DFT results

crystal & symmetry & system & theory & result & experiment \\
\hline
CsFeF$_{4}$ (cesium iron fluoride) & No. 123 & transition: Néel & PBE force theorem, Monte Carlo & antiferromagnetic ordering temperature T_N (force theorem) 481 K & CsFeF4 (α): Néel temperature 160 K (magnetic susceptibility) \\
CuSeO$_{4}$ & No. 11 & - & r²SCAN+rVV10 & net spin moment 0.00 μ_B/atom & - \\